When p-type transport in cubic thallium hexachlorostannate (Tl₂SnCl₆) (space group #225) is calculated with HSE06 with spin–orbit coupling, the Seebeck coefficient at 900 K (doping 1e+18 per cm³) is 768 μV/K, the Seebeck coefficient at 900 K (doping 1e+19 per cm³) is 570 μV/K, the Seebeck coefficient at 900 K (doping 1e+20 per cm³) is 373 μV/K and the Seebeck coefficient at 900 K (doping 1e+21 per cm³) is 190 μV/K.